Computed values

Within HSE06 hybrid DFT, cubic BiO6Ra2Y in No. 225 is found to have a calculated electronic band gap of 3.58 eV. Within HSE06 hybrid DFT, monoclinic Br3CrCs in No. 15 is found to have a calculated electronic band gap of 2.80 eV. monoclinic Ba3Be2O5 in No. 14 was studied in r2SCAN meta-GGA, where its calculated electronic band gap equals 4.13 eV. Within HSE06 hybrid DFT, tetragonal F4Fr2Zn in No. 139 is found to have a calculated electronic band gap of 6.39 eV. Within r2SCAN meta-GGA, tetragonal As3GeNi4Sr2 in No. 115 is found to have a calculated electronic band gap of 0.00 eV. Within r2SCAN meta-GGA, orthorhombic BaHg6 in No. 62 is found to have a calculated electronic band gap of 0.00 eV. tetragonal F6Hg2Ir in No. 136 was studied in HSE06 hybrid DFT, where its calculated electronic band gap equals 1.92 eV. Within r2SCAN+rVV10, triclinic C20H40Ag2N2O6S8 in No. 2 is found to have a calculated electronic band gap of 3.27 eV.